| Formula | Case | Theory | Remark | Result |
|---|---|---|---|---|
| two-atom system of uncharged Ge and Hf in free space | lowest-energy state found, with respect to the isolated atoms | scalar-relativistic LDA | not checked against measurements | interatomic potential at 0.35 Å 8016.9 eV; interatomic potential at 0.4 Å 5408.1 eV; interatomic potential at 0.45 Å 3784.3 eV; interatomic potential at 0.5 Å 2718.4 eV; interatomic potential at 0.6 Å 1448.5 eV; interatomic potential at 0.7 Å 791.1 eV |
| two-atom system of uncharged Ti and Sb in free space | lowest-energy state found, with respect to the isolated atoms | scalar-relativistic ωB97M-V | not checked against measurements | interatomic potential at 0.6 Å 1051.0 eV; interatomic potential at 0.7 Å 611.2 eV; interatomic potential at 0.8 Å 380.4 eV; interatomic potential at 0.9 Å 249.6 eV; interatomic potential at 1 Å 168.0 eV; interatomic potential at 1.1 Å 113.3 eV |
| two-atom system of uncharged N and Cr in free space | lowest-energy state found, with respect to the isolated atoms | scalar-relativistic CCSD(T) | not checked against measurements | interatomic potential at 0.1 Å 12038.1 eV; interatomic potential at 0.125 Å 8407.7 eV; interatomic potential at 0.15 Å 6145.3 eV; interatomic potential at 0.2 Å 3541.8 eV; interatomic potential at 0.25 Å 2191.9 eV; interatomic potential at 0.3 Å 1442.3 eV |
| an isolated pair of neutral Sn and Re atoms | lowest electronic state found, relative to the separate atoms | scalar-relativistic PBE0 | not checked against measurements; lacks spin-orbit coupling, which matters here | interatomic potential at 1.1 Å 185.6 eV; interatomic potential at 1.2 Å 121.3 eV; interatomic potential at 1.3 Å 79.86 eV; interatomic potential at 1.4 Å 52.98 eV; interatomic potential at 1.5 Å 34.89 eV; interatomic potential at 1.6 Å 22.53 eV |
| two-atom system of uncharged He and Ga in free space | lowest-energy state found, with respect to the isolated atoms | scalar-relativistic Hartree-Fock | not checked against measurements | interatomic potential at 2.2 Å 0.331 eV; interatomic potential at 2.4 Å 0.188 eV; interatomic potential at 2.6 Å 0.105 eV; interatomic potential at 2.8 Å 0.058 eV |
| two-atom system of uncharged Co and Au in free space | lowest-energy state found, with respect to the isolated atoms | scalar-relativistic ωB97M-V | not checked against measurements | interatomic potential at 0.35 Å 7589.7 eV; interatomic potential at 0.4 Å 5146.5 eV; interatomic potential at 0.45 Å 3616.7 eV; interatomic potential at 0.5 Å 2608.5 eV; interatomic potential at 0.6 Å 1394.2 eV; interatomic potential at 0.7 Å 762.1 eV |
| two-atom system of uncharged Li and Y in free space | lowest-energy state found, with respect to the isolated atoms | scalar-relativistic Hartree-Fock | not checked against measurements | interatomic potential at 0.35 Å 757.2 eV; interatomic potential at 0.4 Å 551.5 eV; interatomic potential at 0.45 Å 406.2 eV; interatomic potential at 0.5 Å 303.6 eV; interatomic potential at 0.6 Å 179.2 eV; interatomic potential at 0.7 Å 113.3 eV |
| two-atom system of uncharged Ne and Pt in free space | lowest-energy state found, with respect to the isolated atoms | scalar-relativistic MP2 | not checked against measurements; lacks spin-orbit coupling, which matters here | interatomic potential at 2.6 Å 0.111 eV; interatomic potential at 2.8 Å 0.045 eV |
| two-atom system of uncharged Mn and Tl in free space | lowest-energy state found, with respect to the isolated atoms | scalar-relativistic CCSD(T) | not checked against measurements | interatomic potential at 0.3 Å 11115.8 eV; interatomic potential at 0.35 Å 7351.8 eV; interatomic potential at 0.8 Å 459.7 eV; interatomic potential at 0.9 Å 285.2 eV |
| two-atom system of uncharged Zr and In in free space | lowest-energy state found, with respect to the isolated atoms | scalar-relativistic r2SCAN | not checked against measurements | interatomic potential at 0.3 Å 11467.1 eV; interatomic potential at 0.35 Å 7881.6 eV; interatomic potential at 0.4 Å 5443.3 eV; interatomic potential at 0.45 Å 3861.4 eV; interatomic potential at 0.5 Å 2837.4 eV; interatomic potential at 0.6 Å 1637.0 eV |
| two-atom system of uncharged Ru and Au in free space | lowest-energy state found, with respect to the isolated atoms | scalar-relativistic CCSD(T) | not checked against measurements | interatomic potential at 1.5 Å 27.16 eV; interatomic potential at 1.6 Å 17.06 eV; interatomic potential at 1.8 Å 6.018 eV; interatomic potential at 2 Å 0.873 eV; interatomic potential at 2.2 Å -1.316 eV; interatomic potential at 2.4 Å -2.066 eV |
| two-atom system of uncharged Na and Co in free space | lowest-energy state found, with respect to the isolated atoms | scalar-relativistic Hartree-Fock | not checked against measurements | interatomic potential at 0.15 Å 10121.2 eV; interatomic potential at 0.2 Å 5755.7 eV; interatomic potential at 0.25 Å 3628.3 eV; interatomic potential at 0.3 Å 2454.2 eV; interatomic potential at 0.35 Å 1652.4 eV; interatomic potential at 0.4 Å 1135.6 eV |
| an isolated pair of neutral Br and Te atoms | lowest electronic state found, relative to the separate atoms | scalar-relativistic Hartree-Fock | not checked against measurements | interatomic potential at 1.3 Å 69.08 eV; interatomic potential at 1.4 Å 46.86 eV; interatomic potential at 1.5 Å 31.32 eV; interatomic potential at 1.6 Å 20.48 eV; interatomic potential at 1.8 Å 7.860 eV; interatomic potential at 2 Å 2.124 eV |
| two-atom system of uncharged Ba and Au in free space | lowest-energy state found, with respect to the isolated atoms | scalar-relativistic LDA | not checked against measurements | interatomic potential at 0.4 Å 9177.0 eV; interatomic potential at 0.45 Å 6422.5 eV; interatomic potential at 0.5 Å 4648.5 eV; interatomic potential at 0.6 Å 2580.4 eV; interatomic potential at 0.7 Å 1485.4 eV; interatomic potential at 0.8 Å 896.8 eV |
| two-atom system of uncharged Xe and Ba in free space | lowest-energy state found, with respect to the isolated atoms | scalar-relativistic Hartree-Fock | not checked against measurements | interatomic potential at 3.75 Å 0.335 eV; interatomic potential at 4 Å 0.244 eV; interatomic potential at 4.4 Å 0.145 eV |
| two-atom system of uncharged Li and Hf in free space | lowest-energy state found, with respect to the isolated atoms | scalar-relativistic LDA | not checked against measurements; lacks spin-orbit coupling, which matters here | interatomic potential at 1.3 Å 7.745 eV; interatomic potential at 1.4 Å 5.042 eV; interatomic potential at 1.5 Å 3.323 eV; interatomic potential at 1.6 Å 2.195 eV; interatomic potential at 1.8 Å 0.868 eV; interatomic potential at 2 Å -0.057 eV |